Calculated properties

With BEEF-vdW, we obtain for a (10-10) film of RuZn2Si (about 10 Å thick (on the ordered crystal's own axes)) (remark: doubtful) a density of states within about 0.2 eV of the Fermi level of 0.431 states/eV per atom. Calculations on As1 P1 Sc2 (11$\bar{2}$0) in R$\bar{3}$m, #166 (t$_{film}$ = 5.6 Å) with r²SCAN yield a density of states within about 0.2 eV of the Fermi level of 0.355 states/eV per atom. Calculations on the (11-20) surface of HfTe in P-6m2 (11.1 Å film) with TM yield a density of states within about 0.2 eV of the Fermi level of 0.453 states/eV per atom. With TM, we obtain for the (111) surface of Fe3Sn in Pm-3m (8.6 Å film) a density of states within about 0.2 eV of the Fermi level of 0.677 states/eV per atom, a spin polarisation near the Fermi level of -21.22 % and a largest spin moment on one atom of 2.399 μB. Calculations on Ag4 Cu1 Mg5 (110) in P4/mmm, #123 (t$_{film}$ = 9.1 Å) with SG4 yield a density of states within about 0.2 eV of the Fermi level of 0.406 states/eV per atom. With HSE06, we obtain for Ag4 Pd1 Zn5 (101) in P4/mmm, #123 (t$_{film}$ = 12.1 Å) a density of states within about 0.2 eV of the Fermi level of 0.235 states/eV per atom. With v2-sregTM, we obtain for Ag2 Hf1 Zr1 in P4mm, #99 a density of states within about 0.2 eV of the Fermi level of 0.558 states/eV per atom and a mean Fermi velocity of 4.536 10⁵ m/s. With BLYP, we obtain for Hf4 N4 Sc1 in I4/m, #87 a density of states within about 0.2 eV of the Fermi level of 0.339 states/eV per atom. With HISS, we obtain for Ga1 Hf2 Nb1 (110) in P4/mmm, #123 (t$_{film}$ = 7.3 Å) a density of states within about 0.2 eV of the Fermi level of 0.740 states/eV per atom. With GGA-PBEsol, we obtain for a (001)-cut slab of Ag1 Al1 Zr1 (thickness: approx. 11 Å, indexing: ordered cell) a density of states within about 0.2 eV of the Fermi level of 0.693 states/eV per atom. Calculations on Co1 Ni1 Pt4 (110) in P4/mmm, #123 (t$_{film}$ = 5.7 Å) with r²SCAN yield a density of states within about 0.2 eV of the Fermi level of 1.057 states/eV per atom, a spin polarisation near the Fermi level of -33.21 % and a largest spin moment on one atom of 2.357 μB. With HSE06, we obtain for C3 Ti2 W2 (001) in C2/m, #12 (t$_{film}$ = 15.4 Å) a density of states within about 0.2 eV of the Fermi level of 0.299 states/eV per atom.